Calculated properties

DFT (PBEsol) predicts that C15 Al<sub>2</sub>Sc has a volume of 17.8 Å³ per atom.